Crystal; Space group; Case; Functional; Remark; Calculated energy gap [eV]
SnTiSe4; P222_1; constrained to the TiSnS4 lattice; ωB97X; -; 5.93
Zn2HgSe3; I212121; -; r²SCAN; doubtful: the gap is so narrow that the bands may be crossed or inverted; 0.05
PdSr2H4; I4/mmm; -; HSE; -; 1.31
Sn3Si3N8; R-3m; -; r²SCAN+rVV10; -; 1.86